{"formula": "MnCo2Pb", "sg": "#225", "xc": "r²SCAN", "atomic volume [Å³/atom]": 14.1}